Calculated properties

| Crystal | Space group | Method | Bulk modulus [GPa] |
|---|---|---|---|
| Cu2HgSiSe4 | Pmn2_1, no. 31 | r²SCAN | 66 |
| BiGaTeO6 | P-31c, no. 163 | r²SCAN | 151 |
| TiNbO4 | I41md | r2SCAN+U | 207 |
| SrAuGa | Imm2, no. 44 | r²SCAN | 53 |